Compound & Symmetry & Case & Functional & Result \\
\hline
ordered NiSb0.5As0.5 & Pmmn, No. 59 & pair: As Sb & PET-OMATPES scaled to r2SCAN, in a cluster expansion on structures that the potential relaxed and DFT didn't & critical temperature for disordering from a machine-learned interatomic potential's cluster expansion, scaled to density functional theory 410 K; temperature at which the structure becomes fully disordered in a machine-learning potential's cluster expansion, rescaled to DFT 420 K; antisite concentration at 1000 K from a DFT-scaled cluster expansion of a machine-learned potential 50 %; E_ord (MLIP-CE, scaled to DFT) 14 meV atom⁻¹ \\
MnCd2 & Immm, No. 71 & - & DFT-r2SCAN & volumetric mass density 8.06 g/cm³; ΔE vs. competing phases 88 meV atom⁻¹; atomisation energy per atom 1.70 eV/atom; DOS at EF 0.39 per eV per atom \\
W2ReB2C2 & P63mc, No. 186 & - & DFT-r2SCAN & shear modulus G 295 GPa; Young's modulus 704 GPa \\
CaZr3N4 & Pm-3m, No. 221 & - & r2SCAN, from the optical spectrum & ħω_p (Drude) 6.17 eV \\
Mg4RhCu6P6 & Im-3m & - & DFT-PBEsol & average volume per atom 13.7 A^3/atom \\
LiScO2 & Pnma, No. 62 & (011) surface & r2SCAN+rVV10 & surface energy per unit area 1.42 J/m2 \\
LiZrNiIn & F-43m, No. 216 & temperature: 300 & DFT-r2SCAN & lattice thermal conductivity κL in the c direction at 300 K from the phonon BTE with the r2SCAN functional 14.19 W/(m·K) \\
Ni3Si & Pm-3m, No. 221 & - & DFT-r2SCAN & magnetic moment 0.00 Bohr magnetons per atom \\
ordered Rb0.5Li0.5NbSe2 & P-3m1, No. 164 & - & r2SCAN+rVV10 & computed energy gap 0.84 eV \\
FeSbO4 & Cmmm, No. 65 & start: r²SCAN & G0W0@r2SCAN & G0W0 quasiparticle band gap (r2SCAN starting point) 3.03 eV; G0W0/r2SCAN lowest spin-allowed direct bandgap 3.03 eV; spin splitting of the conduction band edge (r2SCAN+G0W0) 0.00 eV; valence band edge spin splitting (G0W0 on r2SCAN) 0.00 eV \\
Ag2CdSnTe4 & I-42m, No. 121 & - & HSE06+D3 & computed Eg (direct) 0.70 eV; computed band gap in the presence of spin-orbit coupling 0.46 eV; volumetric mass density 6.18 g/cm³; ΔE vs. competing phases 51 meV atom⁻¹ \\
ReGe2 & C2/m & - & DFT-r2SCAN & shear modulus G 104 GPa; Young's modulus 259 GPa \\